Al-substituted m-phase HfO2 (P21/c) with an Al cation fraction of 6.25% and a compensating O-vacancy fraction of 1.56%, clamped to the polar phase's (001) plane at 0% biaxial strain, in its own lowest orientation, one quasi-random Hf30Al2O63 cell by HSE06 on r²SCAN+rVV10 geometries (remark: not checked against measurements) -> theoretical energy gap (counting any defect levels) 5.71 eV